DFT results

formula; symmetry; theory; energy of mixing from Na2MgCl2Br2 and Na2ZnCl2Br2 in the Cmmm structure [meV/atom]
Na4MgZnCl4Br4; Immm; GGA-PBEsol; 0.690